DFT results

GGA-PBEsol run on tetragonal SnAg₂MgSe₄ in I4̄2m, no. 121, +1.5% biaxial strain in the (110) plane, other dimensions held finished: E_strain = 3.899 meV/atom, average of the two in-plane principal stresses (tension taken as positive) = 1.624 GPa
DD-r2SCANH run on C6H7N3OS in P21/c, at 3 GPa finished: calculated smallest direct gap = 4.224 eV
GGA-PBEsol run on CsInZnF6 in P312 finished: Voigt–Reuss–Hill shear modulus = 12.52 GPa, E_VRH = 33.24 GPa, single-crystal elastic constant C11 = 64.39 GPa, single-crystal elastic constant C12 = 36.54 GPa, single-crystal elastic constant C13 = 19.76 GPa
GGA-PBEsol run on orthorhombic CuCoRuTi in Pmmm, no. 47 finished: magnetization M = 0.33 μB/atom